MoZn2Ga (space group P4/mmm) / vdW-DF2 / bulk modulus 100 GPa